Formula & Symmetry & System & Functional & Remark & Result \\
\hline
vanadium disilicide (VSi$_{2}$) & P6$_{2}$22 & isolated 1.07 nm thick (10$\bar{1}$1) slab, 23 atomic layers, symmetric Si termination, as-cut d$_{12}$ = 0.60 Å to the subsurface Si layer & RPBE on rescaled r²SCAN geometries & not checked against measurements & excess energy over the bulk crystal (0 K, surplus atoms referred to diamond Si) 0.278 eV/atom; excess energy per nominal surface area (0 K, surplus atoms referred to diamond Si) 1.87 J/m² \\
monoclinic gallium oxide & - & pair made of indium replacing gallium and a gallium vacancy defect, charge -1, spin 1, on the Ga site with 4 O at a mean 1.84 Å and the Ga site with 6 O at a mean 2.00 Å, about Cs symmetry, nucleus: O with 4 Ga at 1.87 to 2.09 Å, 2.74 Å from the atom with the most spin, mean of 2 alike & PBEsol on HSE06 geometries & - & isotropic ¹⁷O hyperfine coupling a -1.09 MHz; axial ¹⁷O hyperfine coupling b (A∥ = a + 2b) -3.55 MHz; quadrupole coupling eQVzz/h of ¹⁷O -2.04 MHz; net spin on the atom (in its Voronoi cell) 0.041 electrons \\
supported Au_3 cluster on NH$_{2}$- and NH-covered β-Si$_{3}$N$_{4}$(10$\bar{1}$0) (4.5 and 4.5 per nm², respectively) & - & best structure from the search, no reaction with the substrate & PBEsol & the same calculation in r2SCAN+rVV10 missed its lab check; may include a change of the surface itself & binding energy per atom against isolated adatoms (positive if bound) 1.22 eV; energy to detach one atom as an isolated adatom 0.82 eV; energy per atom relative to the bulk metal 1.29 eV; binding energy per atom against free atoms (positive if bound) 2.44 eV \\
ZrSSe/SnSe$_{2}$ heterobilayer (top/bottom) in AbC/AcB stacking, upper layer Se-Zr-S bottom to top & - & stacking sequence read from the bottom up, capital letters denote anions, lattice-matched by strain & HSE06-D3(BJ) on r²SCAN+rVV10 geometries & not checked against measurements & electrostatic potential step (vacuum above minus below) 117.9 mV \\